First-principles data

* hexagonal UPt2Sn(11-20) (space group P63/mmc), 10.3 Å thick film: DFT-PBEsol surface energy 1.42 J/m²
* monoclinic BeZnTe2(010) (space group Cm), 8.2 Å thick film: DFT-r2SCAN surface energy 0.35 J/m²
* orthorhombic Pd2Al(100) (space group Pnma), 10.8 Å thick film: MEAM (force field) surface energy 1.57 J/m²
* Mg4CuGa (space group C2/c), (001) surface, 7.2 Å film: SG4 (remark: doubtful: it includes the strain energy of another functional's geometry) surface energy 1.02 J/m²
* trigonal Nb3W2Mo4(10-10) (space group P-3m1), 15.5 Å thick film: DFT-r2SCAN surface energy 3.24 J/m²
* Sr2In3Bi2 (space group C2/m), (100) surface, 11.2 Å film: DFT-PBEsol surface energy 0.46 J/m²
* monoclinic TaW2Mo8(100) (space group C2/m), 11.2 Å thick film: DFT-r2SCAN surface energy 3.72 J/m²
* FePt4Ni3 (space group I4/mmm), (100) surface, 7.6 Å film: DFT-PBEsol surface energy 2.47 J/m²
* Mg5In6Al (space group Immm), (001) surface, 20.4 Å film: DFT-r2SCAN surface energy 0.62 J/m²
* tetragonal Rb3NiO2(100) (space group P42/mnm), 9.3 Å thick film: DFT-r2SCAN surface energy 0.47 J/m²
* tetragonal ZrTiAg(110) (space group P4/nmm), 9.8 Å thick film: SevenNet-l3i5 (machine-learned potential) surface energy 1.07 J/m²
* cubic Ba6Sr2Pd(111) (space group Fm-3m), 14.4 Å thick film: SevenNet-l3i5 (machine-learned potential) surface energy 0.00 J/m²
* Tl2HgSiSe4 (space group I-42m), (100) surface, 11.9 Å film: DFT (LDA) (remark: doubtful: it includes the strain energy of another functional's geometry) surface energy 0.26 J/m²
* InTaO4 (space group Cmmm), (100) surface, 13.5 Å film: MACE-MPA-0 (machine-learned potential) surface energy 1.66 J/m²
* MgCd3STe3 (space group P3m1), (11-20) surface, 8.9 Å film: r2SCAN+D4+SOC (remark: doubtful: it includes the strain energy of another functional's geometry) surface energy 0.29 J/m²
* In3Te2 (space group R-3m), (11-20) surface, 4.3 Å film: vdW-DF3-opt1 (remark: doubtful: it includes the strain energy of another functional's geometry) surface energy 0.40 J/m²
* orthorhombic Cd2STe(100) (space group Pmn21), 13.1 Å thick film: r2SCAN+D3(BJ) surface energy 0.42 J/m²
* PtNi2Cu3 (space group Cm), (010) surface, 3.9 Å film: DFT-PBEsol surface energy 2.24 J/m²
* tetragonal TiRu3Al2(101) (space group P4/mmm), 11.4 Å thick film: DFT-HSE06 (remark: doubtful: it includes the strain energy of another functional's geometry) surface energy 2.76 J/m²
* L12 TiCo3(311) (space group Pm-3m), 6.4 Å thick film: PET-OMat-S (machine-learned potential) surface energy 2.57 J/m²
* orthorhombic Au5Ag6Cu(001) (space group Immm), 18.1 Å thick film: DFT-PBEsol surface energy 1.13 J/m²
* hexagonal HfPtGe(10-10) (space group P-62m), 11.6 Å thick film: DFT-PBEsol surface energy 2.34 J/m²
* tetragonal HfTi2Si2(100) (space group P4/mbm), 6.9 Å thick film: HSE12s (remark: doubtful: it includes the strain energy of another functional's geometry) surface energy 2.59 J/m²
* monoclinic Cs4RuO4(010) (space group C2/m), 6.6 Å thick film: DFT (LDA) (remark: doubtful: it includes the strain energy of another functional's geometry) surface energy 0.47 J/m²